Calculations on cubic NaBaTiBiO6 (space group F-43m) (pressure: 12 GPa) with GLLB-SC (remark: doubtful) yield a hole mass (harmonic mean over directions) of 1.520 m_e.

With PBE, we obtain for Zn<sub>3</sub>Cs<sub>2</sub>N<sub>2</sub>Se (space group P6/mmm) a hole mass (harmonic mean over directions) of 0.592 m_e.